Q: What does HISS give for NiSi2 (Fm-3m)?
A: The density of states within about 0.4 eV of the Fermi level is 0.218 states/eV per atom, the shear modulus (Hill average) is 59.23 GPa, the Young's modulus (Hill average) is 159.8 GPa, the elastic constant C11 is 213.5 GPa, the elastic constant C12 is 157.2 GPa and the elastic constant C44 is 96.90 GPa.

Task: estimate the v2-sregTM result for tetragonal Sc2HfTl (P4/mmm).
Answer: density of states within about 0.4 eV of the Fermi level 1.014 states/eV per atom

Q: What does GGA-PBEsol give for cubic Cr3Ge (Pm-3n)?
A: The density of states within about 0.4 eV of the Fermi level is 0.752 states/eV per atom.

Q: What does GGA-PBEsol give for GdDyH6 (P-6m2) (1 + 1 superlattice)?
A: The density of states within about 0.4 eV of the Fermi level is 0.650 states/eV per atom, the spin polarisation near the Fermi level is -92.90 % and the largest spin moment on one atom is 6.790 μB.

Q: What does GGA-PBEsol give for MnRh (Pm-3m)?
A: The density of states within about 0.4 eV of the Fermi level is 0.782 states/eV per atom, the spin polarisation near the Fermi level is 69.59 % and the largest spin moment on one atom is 3.431 μB.
Measurements on MnRh (tetragonal CuAu (L1_0) type, P4/mmm) find an ordered moment of 2.3 μB (for Mn, 77 K, neutron diffraction).

Task: estimate the MS-PBEl result for orthorhombic Ba2Ag2In (Immm).
Answer: density of states within about 0.4 eV of the Fermi level 0.612 states/eV per atom

Q: What does LDA give for trigonal AgPtB (P-3m1) (4 + 4 superlattice)?
A: The density of states within about 0.4 eV of the Fermi level is 0.378 states/eV per atom.

Q: What does PBEsol+SOC give for A15 Nb3Sb?
A: The density of states within about 0.4 eV of the Fermi level is 0.762 states/eV per atom.

Task: estimate the LDA result for monoclinic IrRhCo8 (P2/m) (1 + 1 superlattice).
Answer: density of states within about 0.4 eV of the Fermi level 1.528 states/eV per atom, spin polarisation near the Fermi level -16.62 % and largest spin moment on one atom 1.509 μB

Q: What does BEEF-vdW give for orthorhombic Nb2Pd3Pt3 (Pmmn) (2 + 2 superlattice)?
A: The density of states within about 0.4 eV of the Fermi level is 0.541 states/eV per atom.

Q: What does HSE give for trigonal ZrNbC (P-3m1) (4 + 4 superlattice)?
A: The density of states within about 0.4 eV of the Fermi level is 0.413 states/eV per atom.

Task: estimate the HSE result for tetragonal Hf2CrZn (P4/mmm).
Answer: density of states within about 0.4 eV of the Fermi level 0.701 states/eV per atom

Q: What does r²SCAN give for orthorhombic Ni2Pd2Si (Cmmm) (3 + 3 superlattice)?
A: The density of states within about 0.4 eV of the Fermi level is 0.734 states/eV per atom.

Q: What does HSE give for orthorhombic NbNiPt (Pmmm) (1 + 1 superlattice)?
A: The density of states within about 0.4 eV of the Fermi level is 0.482 states/eV per atom.

Q: What does LDA give for trigonal HfNbSe2Te2 (P3m1)?
A: The density of states within about 0.4 eV of the Fermi level is 0.469 states/eV per atom.

Task: estimate the GGA-PBEsol result for tetragonal Nb4Co4InGa (P4/m) (1 + 1 superlattice).
Answer: density of states within about 0.4 eV of the Fermi level 0.662 states/eV per atom

Task: estimate the GGA-PBEsol result for tetragonal Y3ZnN (P4/mmm).
Answer: density of states within about 0.4 eV of the Fermi level 0.877 states/eV per atom

Q: What does LDA give for MnCu2Ag2ZnAl2 (P4mm) (1 + 1 superlattice)?
A: The density of states within about 0.4 eV of the Fermi level is 0.382 states/eV per atom, the spin polarisation near the Fermi level is -22.18 % and the largest spin moment on one atom is 3.124 μB.

Q: What does LDA give for MoPt2-type VPt2?
A: The density of states within about 0.4 eV of the Fermi level is 0.695 states/eV per atom.

Task: estimate the PBEsol+SOC result for MnAl2Ge (P63/mmc).
Answer: density of states within about 0.4 eV of the Fermi level 0.538 states/eV per atom

Task: estimate the r²SCAN result for Hf2InN (R-3m).
Answer: density of states within about 0.4 eV of the Fermi level 0.358 states/eV per atom

Task: estimate the GGA-PBEsol result for SrCaRh2O2 (Pmmm) (2 + 2 superlattice).
Answer: density of states within about 0.4 eV of the Fermi level 0.670 states/eV per atom

Q: What does r²SCAN give for tetragonal ZrTiGe (P4/nmm)?
A: The density of states within about 0.4 eV of the Fermi level is 0.775 states/eV per atom.

Q: What does vdW-DF-cx give for cubic Laves phase NbCo2?
A: The density of states within about 0.4 eV of the Fermi level is 1.543 states/eV per atom.